Simulation summary

A (10-10) slab of In5Sn (R32) (film thickness 8.2 Å) was studied in HSE06, where its work function φ equals 3.94 eV.
Within PBEsol, a (11-20) slab of Sc2PBi (R-3m) (film thickness 5.7 Å) is found to have a work function φ of 4.17 eV.
Within r²SCAN, the (100) surface of Co2Pt2Ni3 (C2/m) (12.0 Å film) is found to have a work function φ of 4.53 eV.
Within r2SCAN+D3(BJ), a 2D sheet of Hf3TiTe8 (R-3m) (3-layer stack) is found to have a work function φ of 4.94 eV.
The (001) surface of Au2CuSn4 (C2/m) (17.6 Å film) was studied in rev-vdW-DF2, where its work function φ equals 4.49 eV.
A (110) slab of TiAgAl2 (P4mm) (film thickness 6.3 Å) was studied in r²SCAN, where its work function φ equals 4.17 eV.
The (11-20) surface of V4C3 (R-3m) (4.3 Å film) was studied in N12, where its work function φ equals 3.65 eV.
Within r2SCAN+rVV10+SOC, a (110) slab of TaPtZn2 (P4mm) (film thickness 8.0 Å) is found to have a work function φ of 4.61 eV.
A (0001) slab of MgAg3 (P6_3/mmc) (film thickness 4.7 Å) was studied in BEEF-vdW (remark: doubtful), where its work function φ equals 4.20 eV.
A (10-11) slab of Pt6Ga8Si (R-3) (film thickness 11.7 Å) was studied in r2SCAN+SOC, where its work function φ equals 4.74 eV.
Within PBEsol, a (100) slab of Ba2GaSnAs (P2_1/m) (film thickness 15.0 Å) is found to have a work function φ of 3.00 eV.
Within PBEsol, a (110) slab of VWGeSi3 (P4mm) (film thickness 4.5 Å) is found to have a work function φ of 4.51 eV.
A (100) slab of In2AsSb (P4/nmm) (film thickness 8.5 Å) was studied in LDA, where its work function φ equals 4.65 eV.
Within HSE06, a (110) slab of RuCo4Ni3 (Pmm2) (film thickness 10.1 Å) (remark: doubtful) is found to have a work function φ of 4.65 eV.
The (100) surface of Mo6Ag (Fmmm) (7.8 Å film) was studied in HSE06, where its work function φ equals 3.85 eV.
Within LDA, a 2D sheet of GaSnTe (R-3m) (1L) is found to have a work function φ of 4.38 eV.